| crystal | symmetry | case | theory | metastable ε(1-/0) − E_v [eV] |
|---|---|---|---|---|
| HfZrO4 (hafnium zirconate) | Pc, no. 7 | complex of Si substituting for Hf and Si substituting for Hf, ordered alloy | r²SCAN | 4.42 |